First-principles data

r2SCAN predicts that the (100) surface of Pd5Zn2Si (Pbam) (5.4 Å film) has a vacuum work function of 4.38 eV. vdW-DF-cx predicts that a BaAl2Ge2(100) slab (I4/mmm, #139) (thickness t = 8.5 Å) has a vacuum work function of 3.90 eV. TASK gives a RuPt2Ni2Al5(110) slab (P4mm, #99) (thickness t = 8.5 Å) a vacuum work function of 4.58 eV. HSE06 predicts that an Au3InAl(010) slab (P2_1/m, #11) (thickness t = 8.5 Å) has a vacuum work function of 4.44 eV. HSE06 gives the (10-10) surface of ScTi2Zn6 (P6/mmm) (12.7 Å film) a vacuum work function of 4.62 eV. HSE06 predicts that an YAl(110) slab (Pm-3m, #221) (thickness t = 10.1 Å) (remark: doubtful) has a vacuum work function of 3.27 eV. r2SCAN+D3(BJ) predicts that an ordered TiIn0.5Ga0.5(110) slab (P4/mmm, #123) (thickness t = 6.1 Å) has a vacuum work function of 4.18 eV. PBEsol gives a CoCu2Al(010) slab (C2/m, #12) (thickness t = 6.7 Å) a vacuum work function of 4.10 eV. PBEsol predicts that a MnFeNiGa(110) slab (F-43m, #216) (thickness t = 6.0 Å) (remark: doubtful) has a vacuum work function of 4.81 eV. PBEsol gives a Sc4Rh2CuZn(10-10) slab (R-3m, #166) (thickness t = 6.6 Å) a vacuum work function of 3.45 eV. SOGGA predicts that a (001) surface slab of TiZnBi (t_film ≈ 14 Å, surface ∥ parent {001}_tet, Sb replacing the outermost Bi) has a vacuum work function of 4.36 eV. HSE06 predicts that the (11-20) surface of ScAl2 (P6/mmm) (6.7 Å film) has a vacuum work function of 4.32 eV.